DFT results

YBi7Au4O18 (space group P1)
functional: DFT (r2SCAN)
r2SCAN high-frequency relative permittivity: 6.24

Na5Ca2LaN2 (space group P-3m1), pair: Ca La
functional: a learned potential
lowest two-atom swap energy from a machine-learned potential (MLIP-relaxed cells, no DFT relaxation): 0.04 eV
energy above the parent crystal of the most favorable other chemical ordering, from a machine-learning interatomic potential in cells optimized by it and not by DFT (smallest cells, or any if clearly below the parent): 39 meV/atom

TbB2C2 (space group P4/mbm)
functional: phonons alone in r2SCAN, at 300 K
electron mean free path λ at 300 K (r2SCAN): 10.2 nm

Ag3AuSb4Te4 (space group Pc)
functional: r2SCAN+rVV10
net magnetization: 0.0 μ_B/atom

orthorhombic Y2TiO5 (space group Pnma)
functional: r2SCAN+rVV10
net magnetization: 0.0 μ_B/atom

Cs6TlGaSb4 (space group P21/m), temperature: 300
functional: DFT (r2SCAN)
largest principal value of the r2SCAN BTE lattice thermal conductivity tensor at 300 K: 0.21 W/m·K
average lattice thermal conductivity κL at 300 K without isotope scattering (Boltzmann transport equation, r2SCAN): 0.18 W/m·K
four-phonon scattering fraction for heat-carrying modes at 300 K from the Boltzmann transport equation with r2SCAN: 17.0 %
MFP below which phonons contribute 50% of κ_lat at 300 K (r²SCAN, BTE): 7.3 nm
lattice contribution to the thermal conductivity along a at 300 K (Boltzmann transport, r2SCAN functional): 0.18 W/m·K
component of the lattice thermal conductivity tensor along b at 300 K (DFT-r2SCAN, BTE): 0.21 W/m·K

Be2NiO3 (space group P42/mmc), temperature: 300
functional: DFT (r2SCAN)
four-phonon scattering fraction for heat-carrying modes at 300 K from the Boltzmann transport equation with r2SCAN: 2.7 %
MFP below which phonons contribute 50% of κ_lat at 300 K (r²SCAN, BTE): 81.7 nm

NiPtS2Cl2 (space group R-3m)
functional: r2SCAN+rVV10
shear modulus of elasticity: 22 GPa
Young's modulus (Y): 56 GPa

In4S3 (space group C2/m)
functional: DFT (r2SCAN)
shear modulus of elasticity: 8 GPa
Young's modulus (Y): 19 GPa

LuTa7O19 (space group P-6c2)
functional: hybrid DFT (HSE06)
theoretical Eg: 4.8 eV

MgPdI4 (space group P-1)
functional: DFT (LDA)
formation energy from the elements: -0.6 eV/atom

vanadium pentoxide (space group Cc)
functional: DD-RSH-CAM
theoretical DD-RSH-CAM direct–fundamental gap difference Eg,dir − Eg: 0.20 eV